Calculated properties

Calculations on Cd2Mg3S2Te3 (No. 160) (+2% biaxial strain parallel to (0001)) with PET-MAD-S 1.6 (machine-learned potential) yield a cell volume per atom of 30.6 A^3/atom.
With DFT-PBEsol, we obtain for aluminum monoxycarbide (Al2CO) (No. 166) (remark: doubtful) a static dielectric constant of 15.1.
With HSEsol, we obtain for palladium diantimonide (PdSb2) (No. 225) a mean density of states in a window of roughly ±0.2 eV centred on EF of 0.249 states/eV per atom and an average Fermi velocity of 7.720 10⁵ m/s.
Calculations on ZrIrZnIn (F-43m) (+1% uniaxial strain along [110]) with DFT-PBEsol yield a mean density of states in a window of roughly ±0.2 eV centred on EF of 0.213 states/eV per atom, an average Fermi velocity of 2.653 10⁵ m/s, an E_strain of 0.132 meV/atom and a uniaxial stress (+ tensile, − compressive) of 0.371 GPa.
Calculations on Zr2TiSe6 (No. 12) with DFT-HSE06 (remark: doubtful) yield a calculated energy band gap of 0.65 eV.
With PBEsol+D3(BJ), we obtain for Be2AuGaSe4 (I-42m) a bulk modulus B0 of 79 GPa.
With r²SCAN+rVV10, we obtain for Nb5VAl2 (I4/mmm) a mean density of states in a window of roughly ±0.4 eV centred on EF of 0.692 states/eV per atom and an E_mix (ref. V3Al and Nb3Al, both P4/mmm) of 29.68 meV/atom.
Calculations on Yb2ScInO (P4/mmm) with SevenNet-l3i5 (machine-learned potential) yield a cell volume per atom of 20.7 A^3/atom.
With BLYP, we obtain for LaNiRuSi2 (No. 119) (cell parameters taken from LaNiRuGe2) a mean density of states in a window of roughly ±0.2 eV centred on EF of 0.661 states/eV per atom.
With DFT-r2SCAN, we obtain for AlInGa2N2As2 (No. 6) (+3% biaxial strain parallel to (001)) a calculated energy band gap of 0.25 eV.
Calculations on Cs2TeCl4Br2 (No. 139) with DFT-HSE06 yield a cell volume per atom of 36.2 A^3/atom.
Calculations on In3GaS6 (No. 146) with PBE0 yield a calculated energy band gap of 2.07 eV.
With r²SCAN50, we obtain for Cs2NaRhF6 (No. 225) (+3% biaxial strain parallel to (001)) a calculated minimum direct band gap of 8.830 eV.
With mTASK, we obtain for Mo3S5Te (P31m) (on the lattice of Hf3S5Te) (remark: doubtful: a control may not isolate what it is meant to, or may not be quite as described) a mean density of states in a window of roughly ±0.2 eV centred on EF of 0.489 states/eV per atom.
With r²SCAN+D3(BJ)+SOC, we obtain for BaZnGa (Imm2) a mean density of states in a window of roughly ±0.2 eV centred on EF of 0.523 states/eV per atom.
Calculations on Ti4AgC2Sb (No. 187) with DFT-r2SCAN yield a mass per unit volume of 6.357 g/cc, a mean distance to the closest neighbouring atom of 2.327 Å, an a of 3.136 Å, a c of 13.65 Å and a ⟨d⟩ from the Ag site to its 12 NNs of 3.042 Å.
With DFT-HSE06, we obtain for LaMoN3 (No. 26) (uniaxial strain ∥ [010]: +0.8%) a calculated minimum direct band gap of 2.300 eV.
Calculations on AgCu2SbTe4 (I-42m) (+0.75% biaxial strain in the (110) plane) with DFT-HSE06 yield an E_strain of 0.882 meV/atom and a ⟨σ∥⟩ (tension positive) of 0.626 GPa.
Calculations on W3TiCN3 (P4mm) (on the lattice of Hf3TiCN3) with DFT-r2SCAN yield a mean density of states in a window of roughly ±0.2 eV centred on EF of 0.507 states/eV per atom.
Calculations on CaHgBr2 (R-3m) (on the lattice of CaHgI2) with DFT-PBEsol yield a relative permittivity εr (electronic contribution, averaged over directions) of 3.110, a n_avg (long-wavelength limit, mean over directions) of 1.763 and a birefringence n∥ − n⊥ relative to the optic axis of -0.076.
Calculations on LaPdAu2 (No. 160) with DFT-r2SCAN yield a ΔHf of -0.72 eV/atom.
Calculations on Zn4SeS2Te (No. 82) with DFT-PBEsol yield an effective mass of electrons of 0.12 m0.
With DFT-HSE06, we obtain for MgZrAuZn (No. 216) a cell volume per atom of 18.2 A^3/atom.
With TM, we obtain for MoPd4 (No. 166) (+0.75% biaxial strain parallel to (0001)) a mean density of states in a window of roughly ±0.2 eV centred on EF of 1.317 states/eV per atom, an E_strain of 2.128 meV/atom and a ⟨σ∥⟩ (tension positive) of 3.145 GPa.
Calculations on Si3GeC4 (No. 215) with DFT-HSE06 yield a calculated energy band gap of 2.46 eV.
Calculations on AgGaSeTe (No. 9) (under 1.5 GPa) with DFT-PBEsol yield a lowest zone-center optical phonon frequency (negative if imaginary) of 23.78 cm^-1.
Calculations on Sc2HfCu (P4/mmm) (+0.5% uniaxial strain along [001]) with DFT (LDA) yield a cell volume per atom of 18.6 A^3/atom.
Calculations on MgZn2Te3 (No. 44) with DFT-PBEsol yield a cell volume per atom of 29.7 A^3/atom.
With OFR2, we obtain for Hf3FeRh2 (No. 123) (remark: doubtful) a net magnetization of 0.15 μB per atom.
Calculations on Cd6S4SeTe (No. 156) with DFT-r2SCAN (remark: doubtful: the gap is so narrow that the bands may be inverted) yield an effective mass of electrons of 0.11 m0.
With rMS-RPBEl, we obtain for TaVIr6Al4 (I4/mmm) (-1.2% uniaxial strain along [001]) a mean density of states in a window of roughly ±0.4 eV centred on EF of 0.370 states/eV per atom, an E_strain of 1.305 meV/atom and a uniaxial stress (+ tensile, − compressive) of -3.139 GPa.
With Stillinger-Weber (force field), we obtain for Cd8S3SeTe4 (No. 156) a bulk modulus B0 of 48 GPa.